DFT results

rev-vdW-DF2 predicts that the decomposition of surface-bound C<sub>2</sub>H<sub>4</sub> to surface-bound CH<sub>2</sub>CH and hydrogen adatom on Ni(111) has a r(C···H) of the scissile bond in the transition structure of 1.75 Å, an abs(ν<sub>imag</sub>) at the TS, rigid slab of 774 1/cm, a net charge on the adsorbate at the saddle point (Bader partitioning) of -0.35 e and a zero-point vibrational energy correction to the forward reaction barrier of -0.15 eV.
rev-vdW-DF2 gives the decomposition of surface-bound CHCHCHCHCHO to surface-bound CHCCHCHCHO and hydrogen adatom on Mo(110) a r(C···H) of the scissile bond in the transition structure of 1.42 Å, an abs(ν<sub>imag</sub>) at the TS, rigid slab of 705 1/cm, a net charge on the adsorbate at the saddle point (Bader partitioning) of -2.08 e and a zero-point vibrational energy correction to the forward reaction barrier of -0.15 eV.
rev-vdW-DF2 predicts that the reaction Ru(C6H6)(chd)* → Ru(cyclo[CCHCHCHCHCH])(chd)* + H* on Ru(0001) (chd: 1,3-cyclohexadiene) has a r(C···H) of the scissile bond in the transition structure of 1.52 Å, an abs(ν<sub>imag</sub>) at the TS, rigid slab of 812 1/cm, a net charge on the adsorbate at the saddle point (Bader partitioning) of -0.14 e and a zero-point vibrational energy correction to the forward reaction barrier of -0.13 eV.
rev-vdW-DF2 gives the surface reaction CCHCHC(CH)CHC(ads) + O(ads) → CCHCHC(C)CHC(ads) + OH(ads) on Rh(111) a r(C···H) of the scissile bond in the transition structure of 1.41 Å, a d<sub>TS</sub>(H-O), forming bond of 1.28 Å, an abs(ν<sub>imag</sub>) at the TS, rigid slab of 1698 1/cm, a net charge on the adsorbate at the saddle point (Bader partitioning) of -1.42 e and a zero-point vibrational energy correction to the forward reaction barrier of -0.16 eV.
rev-vdW-DF2 predicts that the reaction Ir(EtCp)(cod)* → Ir(cyclo[C(CHCH3)CHCHCHCH])(cod)* + H* on Ir(111) precovered with 7.4 O per nm² (1.61 nm² cell, cod: 1,5-cyclooctadiene) has a r(C···H) of the scissile bond in the transition structure of 1.74 Å, an abs(ν<sub>imag</sub>) at the TS, rigid slab of 612 1/cm, a net charge on the adsorbate at the saddle point (Bader partitioning) of 0.64 e and a zero-point vibrational energy correction to the forward reaction barrier of -0.16 eV.